Computed values

Task: estimate the r2SCAN meta-GGA result for the (10-11) surface of Mg6PtAg2 (P-3m1) (11.0 Å film).
Answer: N(E) within ~0.2 eV of E_F 0.410 states/eV per atom

Task: estimate the optB86b-vdW result for the (001) facet of tetragonal N3 Y1 Zr2 (I4/mmm) (7.0 Å film).
Answer: N(E) within ~0.2 eV of E_F 0.239 states/eV per atom